DFT results

At the r2SCAN+rVV10 level, a vacuum-separated Hf0.5Zr0.5O2 (111) slab containing 5 cation planes and constructed from the non-centrosymmetric orthorhombic structure (space group Pca2_1) (P along c, Hf and Zr ordered on alternate planes, 2 NH substituted for as many O per 45 Å² on each face) (remark: not checked against measurements) shows an effective coordination number in cation layer 1 (counted from the polarization's positive face) of 5.7, an effective coordination number in cation layer 2 (counted from the polarization's positive face) of 6.7, an effective coordination number in cation layer 3 (counted from the polarization's positive face) of 6.6, an effective coordination number in cation layer 4 (counted from the polarization's positive face) of 6.6 and an effective coordination number in cation layer 5 (counted from the polarization's positive face) of 5.9.
At the r2SCAN+rVV10 level, a vacuum-separated HfO2 (001) slab containing 6 cation planes and constructed from the non-centrosymmetric orthorhombic structure (space group Pca2_1) (polar c axis, 1×2 supercell, 1 F⁻ adsorbed on the positive surface and as many O replaced by F on the negative surface per 52 Å² cell) (remark: not checked against measurements) shows an effective coordination number in cation layer 1 (counted from the polarization's positive face) of 5.2, an effective coordination number in cation layer 2 (counted from the polarization's positive face) of 6.8, an effective coordination number in cation layer 3 (counted from the polarization's positive face) of 6.4, an effective coordination number in cation layer 4 (counted from the polarization's positive face) of 6.6, an effective coordination number in cation layer 5 (counted from the polarization's positive face) of 6.8 and an effective coordination number in cation layer 6 (counted from the polarization's positive face) of 5.1.